DFT results

According to GGA-PBEsol, PtGe3O8 [P-421m] has a formation energy of -1.4 eV/atom.
At the r²SCAN level, Na3O3Sb [I-43m, #217] shows a formation energy of -1.7 eV/atom.
At the r2SCAN+rVV10 level, BrLa5O3Os2Sb2Si2 [P4/nmm, #129] shows a formation energy of -2.1 eV/atom.
According to r2SCAN+U+rVV10, F7LiMo [P213, #198] has a formation energy of -2.7 eV/atom.
According to r2SCAN+U, K3O9W2Zn [P21/c, #14] has a formation energy of -2.0 eV/atom.
According to r2SCAN+rVV10, tungsten sulfoselenide (WSeS) [Pnnm, #58] has a formation energy of -0.8 eV/atom.
According to r²SCAN, RaRh2P4 [I4/mmm] has a formation energy of -0.8 eV/atom.
According to r2SCAN+rVV10, BiLa3Se3 [R3c, #161] has a formation energy of -2.0 eV/atom.
According to r²SCAN, CNScTa [P4/nmm, #129] has a formation energy of -1.4 eV/atom.
According to r²SCAN, F6TaTl [R-3, #148] has a formation energy of -3.2 eV/atom.
According to r²SCAN, YHfSn [P4/nmm] has a formation energy of -0.6 eV/atom.
At the r2SCAN+rVV10 level, Ga2S2Se2Zn [P-42m, #111] shows a formation energy of -0.8 eV/atom.